* thermal ALD of Ir on Ir(111) from Ir(CH2CHCHCH2)Cp, then H2O2, doses: 10 Pa for 2 s then 100 Pa for 10 s, with 5 s purges: a mean-field microkinetic model on optB88-vdW//rev-vdW-DF2 (worse than guessing on published processes) (remark: this model missed its lab check; the model has no sink for the precursor's carbon, so any that stays limits growth; no growth of Ir; that may be false, as this functional puts deposition too far uphill; the outcome rests on a by-product's vapour pressure, which is very unsure) net Ir atom uptake per ALD cycle at 400 °C 0.11 atoms/nm²